{"formula": "polar o-phase (Pca21) HfO₂ (101) film with 8 layers of metal ions and vacuum on both sides", "case": "polar axis c, with 2 × (OH⁻ added on the positive face and H⁺ added on the negative face) per 36 Å² cell", "xc": "HSE06 on r²SCAN+rVV10 geometries", "remark": "not checked against measurements; includes the effect of the field from its faces' net charge", "slab energy in excess of the bulk crystal and free H₂O at 0 K, divided by the total area of both surfaces [J m⁻²]": 1.101, "relative energy (references: bulk monoclinic P21/c and free H₂O, 0 K) [meV per cation]": 385.0, "energy of reaction of the pristine film with H₂O, per charge pair formed on its faces (negative if exothermic) [eV]": -1.868}
{"formula": "polar o-phase (Pca21) Hf₀.₅Zr₀.₅O₂ (001) film with 6 layers of metal ions and vacuum on both sides", "case": "polar axis c, Hf and Zr in alternate planes, with 1 HF taken up on each face per 26 Å² cell, faces named by its polarization as cut", "xc": "HSE06 on r²SCAN+rVV10 geometries", "remark": "not checked against measurements; the film left that phase as it relaxed, and what it became depends on the search", "slab energy in excess of the bulk crystal and free HF at 0 K, divided by the total area of both surfaces [J m⁻²]": 0.347, "relative energy (references: bulk monoclinic P21/c and free HF, 0 K) [meV per cation]": 162.5}
{"formula": "polar o-phase (Pca21) ZrO₂ (101) film with 8 layers of metal ions and vacuum on both sides", "case": "polar axis c, at +1.5% biaxial strain, bare", "xc": "one-shot HSE06 on r²SCAN+rVV10 orbitals and geometries", "remark": "not checked against measurements; includes the effect of the field from its faces' net charge; it may have no barrier to the lower form; only metastable", "slab excess energy over the equally strained bulk, divided by the combined area of both faces [J m⁻²]": 1.709, "energy above the unstrained bulk P21/c phase [meV per cation]": 590.9}